cubic Cu3Fe4LuO12 in Im-3, cubic
functional: r2SCAN+U
remark: has imaginary modes; without LO-TO splitting
top optical phonon: 614 cm⁻¹

cubic AlCr4CuSe8 in F-43m, cubic
functional: r²SCAN
remark: without LO-TO splitting
top optical phonon: 338 cm⁻¹